Calculated properties

Within GGA-PBE, the (0 0 1) facet of rock-salt NaF (4.7 Å thin film) is found to have an ionization energy of 6.8 eV.